## MgVO3 (space group Cmcm), -2% uniaxial strain along [001]
DFT-HSE06 results
remark: without LO-TO splitting
top zone-centre optical mode: 1020 cm^-1

## Ag2 Au2 Sb1 Sn1 (space group R3m)
SG4 results
enthalpy of formation: -0.01 eV/atom